PET-OMat-S (machine-learned potential) predicts that HfV2Ta6C6 [Immm] has a transverse speed of sound in a polycrystal of 2.972 km/s and an elastic Debye temperature of 423.1 K.
MACE-MPA-0 (machine-learned potential) predicts that ZrTi3Ta6Si8 [P1] has a transverse speed of sound in a polycrystal of 3.313 km/s and an elastic Debye temperature of 435.4 K.
MACE-MPA-0 (machine-learned potential) gives Cd2Hg4Zn6Te5Se7 [C2] a transverse speed of sound in a polycrystal of 1.671 km/s and an elastic Debye temperature of 180.6 K.
PET-OMat-S (machine-learned potential) predicts that Ta2Nb2Cr3 [P3m1] has a transverse speed of sound in a polycrystal of 2.765 km/s and an elastic Debye temperature of 369.6 K.
PBEsol predicts that TiFe3Al2 [P4/mmm] has a transverse speed of sound in a polycrystal of 4.125 km/s and an elastic Debye temperature of 599.3 K.
PET-OMAD-S (machine-learned potential) predicts that Y2Pd12BiSb [I4/mmm] has a transverse speed of sound in a polycrystal of 2.255 km/s and an elastic Debye temperature of 295.9 K.
PBEsol gives Ti2V3Al [Amm2] a transverse speed of sound in a polycrystal of 3.061 km/s and an elastic Debye temperature of 420.0 K.
PET-OMat-S (machine-learned potential) predicts that Sn3Ge3SeS3Te2 [Cm] has a transverse speed of sound in a polycrystal of 1.679 km/s and an elastic Debye temperature of 186.5 K.
MACE-MPA-0+D3(BJ) (machine-learned potential) predicts that Zn5HgTe6 [P31m] has a transverse speed of sound in a polycrystal of 1.751 km/s and an elastic Debye temperature of 189.0 K.
PBEsol gives CsRbBr2F2 [Cmcm] a transverse speed of sound in a polycrystal of 1.381 km/s and an elastic Debye temperature of 151.4 K.
N12 gives PbCd3Se2S2 [Cm] a transverse speed of sound in a polycrystal of 1.348 km/s and an elastic Debye temperature of 148.7 K.
PET-MAD-S 1.6 (machine-learned potential) predicts that Hf2ZrTl6Ga3 [Fmmm] has a transverse speed of sound in a polycrystal of 1.719 km/s and an elastic Debye temperature of 205.0 K.
PBEsol predicts that La4Cs4Se3STe4 [R3m] has a transverse speed of sound in a polycrystal of 1.800 km/s and an elastic Debye temperature of 177.9 K.
r²SCAN gives Zr2Ti2PdAu [I-4m2] a transverse speed of sound in a polycrystal of 2.123 km/s and an elastic Debye temperature of 268.6 K.
PET-OMat-S (machine-learned potential) predicts that BaSr3TiCoO8 [Amm2] has a transverse speed of sound in a polycrystal of 3.412 km/s and an elastic Debye temperature of 469.8 K.
EAM (force field) predicts that Au5CuNi3 [Fmm2] has a transverse speed of sound in a polycrystal of 1.484 km/s and an elastic Debye temperature of 204.5 K.
EAM (force field) predicts that Ta2Ni3PdAu2 [C222] has a transverse speed of sound in a polycrystal of 1.556 km/s and an elastic Debye temperature of 213.6 K.
PBEsol predicts that Zn3SeTe2 [Cc] has a transverse speed of sound in a polycrystal of 2.124 km/s and an elastic Debye temperature of 238.6 K.
PBEsol gives CsKO8BrCl [R3m] a transverse speed of sound in a polycrystal of 1.306 km/s and an elastic Debye temperature of 166.9 K.
SevenNet-l3i5 (machine-learned potential) gives ZnCd3SSeTe2 [Pm] a transverse speed of sound in a polycrystal of 1.666 km/s and an elastic Debye temperature of 178.9 K.
PET-OMat-S (machine-learned potential) predicts that Ru4TaNb3C6 [P1] has a transverse speed of sound in a polycrystal of 3.370 km/s and an elastic Debye temperature of 485.7 K.
MACE-MPA-0 (machine-learned potential) predicts that Hf2WAl2Ga [C2/m] has a transverse speed of sound in a polycrystal of 2.752 km/s and an elastic Debye temperature of 353.9 K.
SevenNet-0 (machine-learned potential) gives FeCoPd4Ni10 [C2/m] a transverse speed of sound in a polycrystal of 1.748 km/s and an elastic Debye temperature of 256.1 K.
r²SCAN predicts that ZnAlGaSiAs4 [I-4] has a transverse speed of sound in a polycrystal of 3.208 km/s and an elastic Debye temperature of 377.2 K.
PBEsol gives Ca2Zn2CuAl [Cmcm] a transverse speed of sound in a polycrystal of 2.880 km/s and an elastic Debye temperature of 358.1 K.
PET-OMat-S (machine-learned potential) predicts that HfZrSi2Se8 [I-4] has a transverse speed of sound in a polycrystal of 2.105 km/s and an elastic Debye temperature of 249.6 K.
MACE-MPA-0 (machine-learned potential) gives Sc6InGaAl4N12 [Cm] a transverse speed of sound in a polycrystal of 3.748 km/s and an elastic Debye temperature of 532.3 K.
PBEsol predicts that ScCoNiGe2 [I-4m2] has a transverse speed of sound in a polycrystal of 2.812 km/s and an elastic Debye temperature of 384.6 K.
SevenNet-l3i5 (machine-learned potential) gives CuNi5In2 [Amm2] a transverse speed of sound in a polycrystal of 2.010 km/s and an elastic Debye temperature of 285.8 K.
r²SCAN gives Mo2Co3RhCu2 [C222] a transverse speed of sound in a polycrystal of 3.182 km/s and an elastic Debye temperature of 461.5 K.
SevenNet-0 (machine-learned potential) gives YLuSc2In2O [Cmcm] a transverse speed of sound in a polycrystal of 1.856 km/s and an elastic Debye temperature of 220.1 K.
PBEsol predicts that Ir2BiO6 [P-31m] (remark: not the ground state) has a transverse speed of sound in a polycrystal of 2.358 km/s and an elastic Debye temperature of 337.2 K.